Simulation summary

Compound & Space group & Case & Theory & Theoretical band gap [eV] \\
\hline
Hf6MnZn5 & Immm & (001) surface, 20.5 Å film & hybrid DFT (HSE06) & 0.0 \\